| compound | space group | case | functional | result |
|---|---|---|---|---|
| AgIn5 | P4/mmm, tetragonal | - | PBEsol | density of states within about 0.4 eV of the Fermi energy 0.432 states/eV per atom |
| TiNi2SiGe | Fmm2, orthorhombic | - | MS-PBEl | density of states within about 0.4 eV of the Fermi energy 0.690 states/eV per atom |
| Sc5SbBi4 | Immm | neutral Sc vacancy (site 1 of 3), 30-atom cell | HSE06 | density of states within about 0.4 eV of the Fermi energy 0.240 states/eV per atom |
| PbSi4 | Imm2, orthorhombic | - | v2-sregTM | density of states within about 0.4 eV of the Fermi energy 0.092 states/eV per atom |
| PuBi | Fm-3m | La substituting for Pu, 1 in 16 | r2SCAN | density of states within about 0.4 eV of the Fermi energy 1.225 states/eV per atom; spin polarization around the Fermi energy 93.65 %; M_tot per cell 75.14 Bohr magnetons; largest atomic spin magnetic moment 5.142 Bohr magnetons |
| NbO | Pm-3m, cubic | oxygen-site phosphorus (P_O), 16.7% P | revTPSS | density of states within about 0.4 eV of the Fermi energy 0.382 states/eV per atom |
| Zr4Se3Te5 | Pm | - | rVV10 | density of states within about 0.4 eV of the Fermi energy 0.311 states/eV per atom; Voigt–Reuss–Hill shear modulus 18.98 GPa; Hill-averaged Young's modulus 47.01 GPa; Hill-averaged Poisson ratio 0.238 |
| LaRh4Sn6 | I-42m, tetragonal | tin-site lead (Pb_Sn) (site 1 of 2), 1 in 18 | rev-vdW-DF2 | density of states within about 0.4 eV of the Fermi energy 0.451 states/eV per atom |
| Ga4PBi3 | P-43m, cubic | - | PBEsol | density of states within about 0.4 eV of the Fermi energy 0.125 states/eV per atom; Voigt–Reuss–Hill shear modulus 22.99 GPa; Hill-averaged Young's modulus 59.57 GPa; single-crystal elastic constant C11 71.64 GPa; single-crystal elastic constant C12 37.08 GPa; single-crystal elastic constant C44 27.83 GPa |
| Zr3Co3ZnHg2 | Amm2 | - | r2SCAN | density of states within about 0.4 eV of the Fermi energy 0.680 states/eV per atom; spin polarization around the Fermi energy -10.85 %; largest atomic spin magnetic moment 1.677 Bohr magnetons |
| RhPt4Cu7 | P-3m1, trigonal | platinum-site aluminum (Al_Pt) (site 2 of 2), 25% Al | AM05 | density of states within about 0.4 eV of the Fermi energy 0.575 states/eV per atom |
| Al | I4/mmm | - | PBEsol | density of states within about 0.4 eV of the Fermi energy 0.402 states/eV per atom |